Simulation summary

formula  symmetry  system  method  remark  result
Sc2Ge2Se5  P-3m1  -  DFT (LDA)  -  harmonic mean of the directional hole effective masses 0.663 m0
phenacite-type Ge3N4  -  +1.2% biaxial strain in the (0001) plane  PW91  doubtful  harmonic mean of the directional hole effective masses 3.419 m0
Sn3SSe5  P3m1  -  r²SCAN+rVV10  -  harmonic mean of the directional hole effective masses 0.671 m0
Ba2CaWO6  Fm-3m  +1.6% biaxial strain in the (001) plane  DFT-PBEsol  doubtful  harmonic mean of the directional hole effective masses 1.696 m0
LaYTa2O8  P2  +4.5% shear strain between [010] and [100]  DFT-PBE  -  harmonic mean of the directional hole effective masses 2.442 m0; ΔE vs. the undeformed cell 4.805 meV per atom; σ_shear 2.542 GPa
Cs3La3Si2Br4  Cc, no. 9  -  DFT (r2SCAN)  -  harmonic mean of the directional hole effective masses 1.812 m0
Sn3SeO6  P-1, no. 2  +1.6% biaxial strain in the (001) plane  rev-vdW-DF2  doubtful  harmonic mean of the directional hole effective masses 2.508 m0
defect chalcopyrite CdGa2Se4  -  +1.5% biaxial strain in the (001) plane  mBJ  doubtful  harmonic mean of the directional hole effective masses 1.344 m0
InAlB2N4  Pm, no. 6  +3% biaxial strain in the (010) plane, other dimensions held  DFT (r2SCAN)  doubtful  harmonic mean of the directional hole effective masses 0.478 m0
ScCu3In2O6  C2/m, no. 12  -  DFT-PBEsol  doubtful  harmonic mean of the directional hole effective masses 3.625 m0
Ca3ZnO4  R-3m, no. 166  -  DFT (LDA)  -  harmonic mean of the directional hole effective masses 0.845 m0; Voigt–Reuss–Hill shear modulus 59.48 GPa; VRH Young's modulus 156.2 GPa; E − E(Imm2) -108.6 meV per atom; polycrystalline Poisson's ratio ν (Hill average) 0.313
MgSe2O5  C2/c, no. 15  -  DFT-PBEsol  -  harmonic mean of the directional hole effective masses 1.911 m0; Voigt–Reuss–Hill shear modulus 31.01 GPa; VRH Young's modulus 76.40 GPa; polycrystalline Poisson's ratio ν (Hill average) 0.232; longitudinal sound speed in the polycrystalline material 4.648 km/s